Simulation summary

crystal & case & method & remark & result \\
\hline
α-cristobalite SiO2(101) with 4.9 single silanols per nm² & reaction O-Si(SiCl3)Cl2* + OH → O-Si(SiCl3)Cl(OH)* + Cl (ligand's substitution by a radical; following O-H* + Si2Cl6 → O-Si(SiCl3)Cl2* + HCl; the grafted Si is bonded to one O of the surface; SiCl3 = trichlorosilyl), 1.63 nm² cell & r2SCAN+rVV10 & charges from the smooth valence density & net charge on the reacting Si atom from Bader analysis of the transition state 2.37 e; net charge on the reacting Cl atom from Bader analysis of the transition state -0.58 e; net charge on the reacting O atom from Bader analysis of the transition state -0.81 e \\
beta-Si3N4 (0001) surface, 6.0 NH2/nm² + 6.0 NH/nm² & reaction N-SiH2(NEt2)* + NH2 → N-SiH2(NH2)* + NEt2 (ligand's substitution by a radical; following N-H* + SiH2(NEt2)2 → N-SiH2(NEt2)* + HNEt2; the grafted Si is bonded to one NH of the surface), surface supercell of 1.50 nm² & r2SCAN+rVV10 & - & qB(reacting Si, TS) 3.04 e \\